| Crystal | System | Method | Remark | avg. bond length (stretching bonds) [angstrom] |
|---|---|---|---|---|
| a-SiO$_{2}$ (4.1 OH/nm²) | band of the antisymmetric Si-O stretch of O bonded to two Si (mixed with the bend of OH bonded to Si; one mode per cell) at the reacting site before the step O-H* + O-SiMe2(NMe2)* → (O)2SiMe2* + HNMe2 (earlier: SiMe2(NMe2)2 binds at O-H and loses NMe2 as HNMe2), supercell cross-section 1.5 nm² | rev-vdW-DF2 | one small patch, and a learned potential made the glass | 1.652 |
| pristine Si(001)(2×1) | band of the Si-H stretch of SiH3 bonded to C (the higher in wavenumber of 2 such; one mode per cell) at the reacting site after the step SiH4(g) → SiH3* + H* (at the two atoms of one dimer (bare Si and bare C)), supercell cross-section 2.4 nm² | rev-vdW-DF2 | the product may have lower forms | 1.496 |
| AlN(0001), with OH on three in four of the top Al atoms and H2O on the rest | band of the O-H stretch of hydrogen-bonded OH2 bonded to Al (the highest in wavenumber of 6 such; one mode per cell), 1.0 nm² cell | rev-vdW-DF2 | the slab has an unscreened polarization field | 1.005 |
| pristine Ge(001)(2×1) | band of the Ge-H stretch of GeH bonded to three Ge (one mode per cell) at the reacting site after the step Si2H6(g) → Si2H5* + H* (at neighbouring atoms of two dimers in one row (bare Ge and bare Ge)), supercell cross-section 2.6 nm² | rev-vdW-DF2 | the product may have lower forms | 1.566 |
| β-Si3N4(0001) with 6.0 NH2 and 6.0 NH per nm² | band of the antisymmetric Si-N stretch of NH bonded to two Si (one mode per cell) at the reacting site before the step N-H* + Hf(NMe2)4 → N-Hf(NMe2)3* + HNMe2, 1.5 nm² cell | PBEsol | - | 1.718 |
| hydroxylated monoclinic HfO$_{2}$($\bar{1}$11) slab carrying 2.3 bridging and 2.3 terminal OH groups per square nanometer | band of the symmetric C-H stretch of CH2 bonded to C and S (one mode per cell) at the reacting site after the step OH* + EtSH → SEt* + H2O, supercell cross-section 1.3 nm² | rev-vdW-DF2 | the product may have lower forms | 1.101 |
| hydroxylated α-Al2O3(0001), with 15.3 bridging OH per nm² | band of the O-H stretch of OH bonded to two Al (one mode per cell) at the reacting site after the step O-H* + MoOCl4 → O-MoOCl3* + HCl, 1.4 nm² cell | PBEsol | the product may have lower forms | 0.970 |